{"formula": "TiZr3O8", "sg": "P2/m", "xc": "hybrid DFT (HSE06)", "computed minimum direct energy gap [eV]": 4.066}
{"formula": "Sr2BiNbS6", "sg": "P4/mmm, no. 123", "xc": "MACE-MPA-0 (machine-learned potential)", "E_f [eV/atom]": -0.95}
{"formula": "SrCaPb2O6", "sg": "P4/mmm, no. 123", "xc": "DFT-PBE", "atomic volume [Å3/atom]": 16.1}
{"formula": "Pb2HfSnO6", "sg": "P4/m, no. 83", "xc": "DFT-PBEsol", "E_f [eV/atom]": -2.01}
{"formula": "hcp Ir", "sg": "P6_3/mmc, no. 194", "xc": "optB88-vdW", "remark": "doubtful", "average v_F [10⁵ m/s]": 5.084}
{"formula": "CoNbF6", "sg": "P4_2/mcm, no. 132", "xc": "PBE+U", "total magnetic moment per atom [μB/atom]": 0.25}
{"formula": "Co2Ag3Cu11", "sg": "P3m1", "xc": "EAM (force field)", "bulk modulus [GPa]": 122}
{"formula": "AgCuBi2", "sg": "Immm", "xc": "MACE-MPA-0 (machine-learned potential)", "E_f [eV/atom]": 0.15}
{"formula": "Re4SeTe7", "sg": "P3m1, no. 156", "xc": "DFT (LDA)", "E_f [eV/atom]": 0.29}
{"formula": "MgPbSSe", "sg": "P3m1, no. 156", "xc": "DFT (LDA)", "computed VBM–CBM gap [eV]": 0.89}
{"formula": "LaCu2", "sg": "P6/mmm, no. 191", "case": "under 6 GPa pressure", "xc": "DFT-PBE", "DOS near E_F (about ±0.2 eV) [states/eV per atom]": 0.606, "average v_F [10⁵ m/s]": 5.297}
{"formula": "RuVO4", "sg": "Cmmm", "case": "+1% biaxial strain in the (001) plane, other dimensions held", "xc": "TPSS", "computed VBM–CBM gap [eV]": 0.00}
{"formula": "InB2P3", "sg": "Fmm2", "xc": "rev-vdW-DF2", "crystallographic density D_x [g/cc]": 3.389, "mean NN distance [Å]": 1.962, "a-axis length [Å]": 6.911, "b-axis lattice constant [Å]": 10.66, "c [Å]": 6.100, "average nearest-neighbor distance at the 2-coordinate P site [Å]": 1.883}
{"formula": "Cd4Hg4Te7Se", "sg": "P3m1", "case": "+2.4% biaxial strain in the (10-10) plane", "xc": "DFT-PBEsol", "atomic volume [Å3/atom]": 34.5}
{"formula": "rock-salt TiC", "sg": "Fm-3m", "case": "at 2.5 GPa", "xc": "MACE-MPA-0 (machine-learned potential)", "remark": "without LO-TO splitting", "highest phonon wavenumber at q = 0 (without LO–TO splitting) [cm⁻¹]": 471}
{"formula": "Rb2WCl6", "sg": "Fm-3m, no. 225", "case": "keeping the Rb2WBr6 lattice", "xc": "DFT-PBE", "mean NN distance [Å]": 2.708, "mean distance between the Cl site and its first-shell neighbors [Å]": 2.394}